PET-MAD-S 1.6 (machine-learned potential) gives the (10-10) surface of wurtzite AlN in P63mc (8.1 Å film) an E_surf of 2.35 J/m2.

optB88-vdW predicts that Ba₃O₉Ti₂Zr in #35 has a theoretical maximum bandgap in the neighbourhood of the Fermi energy of 2.165 eV and a theoretical E_LUMO − E_HOMO of 2.165 eV.

PBEsol gives Ba₂O₆SnTi in #225 a ρ_calc of 6.728 g/cm3, a mean NN distance of 2.160 Å, a lattice parameter a of 8.095 Å and an average bond length from Ba to its 12 closest atoms of 2.862 Å.

LDA gives a neutral tellurium-on-germanium antisite (next to 6 Te) in Ge₂SeSnTe₂ in #156 (supercell size: 24 atoms) (remark: doubtful: the moment doesn't fit the electron count, so bands are partly filled on this k-mesh) a total spin magnetic moment of the cell of 1.391 Bohr magnetons and a maximum local spin moment of 0.434 Bohr magnetons.